scalar-relativistic MP2 run on V–Ru pair (neutral atoms, isolated), lowest state found, referenced to the free atoms (remark: not checked against measurements; far from CCSD(T), as second order isn't enough) finished: potential energy of interaction with the atoms 1.2 Å apart = 25.57 eV, potential energy of interaction with the atoms 1.3 Å apart = 9.635 eV
r2SCAN meta-GGA run on amorphous form of InGaZnO4, Zn atom (bonded to 4 O; 3.95 Å from the defect) at an O vacancy holding one H (charge +1; as H on metal; the missing O was bonded to 1 In, 1 Ga and 1 Zn; nearest metals Zn at 2.0 Å, Ga at 2.0 Å, In at 2.5 Å, Ga at 2.7 Å and Ga at 3.1 Å) (remark: not checked against measurements; a learned potential made the glass; without the cell's charged background, about 0.2 eV higher per unit of positive charge; with the core hole its sign may differ) finished: Zn 1s binding energy shift without final-state effects, relative to the Zn average in the defect-free film = 0.08 eV, defect-induced initial-state shift in the Zn 1s binding energy of the same atom = 0.07 eV